DFT results

Q: What does PBEsol give for the (110) surface plane of RhCoNiAl3 intermetallic [P4mm] (6.2 Å film)?
A: The WF is 4.9 eV.

Task: estimate the BEEF-vdW result for the (100) surface plane of LaAu2Zn2 intermetallic [I4/mmm] (8.2 Å film).
Answer: WF 3.8 eV

Q: What does N12 give for the (010) surface plane of NiCu5Al4 intermetallic [Cm] (8.1 Å film)?
A: The WF is 4.3 eV.

Q: What does HSE06 give for magnesium replacing bismuth (Mg_{Bi}) in a sheet of Bi2In2Sb2Te9 (1 in 4) (remark: doubtful)?
A: The WF is 5.4 eV.

Q: What does HSE12s give for the (100) surface plane of RhPd3 intermetallic [I4/mmm] (7.7 Å film) (remark: doubtful)?
A: The WF is 5.0 eV.

Q: What does LDA give for the (110) surface plane of gold gallium telluride AuGaTe3 [P-1] (13.3 Å film) (remark: doubtful)?
A: The WF is 5.3 eV.

Task: estimate the r2SCAN result for the (010) surface plane of silver nickel gallium fluoride Ag2NiGaF8 [Cmmm] (3.7 Å film).
Answer: WF 7.4 eV

Q: What does HSE03 give for the (001) surface plane of YPdAl intermetallic [Pnma] (7.7 Å film)?
A: The WF is 3.2 eV.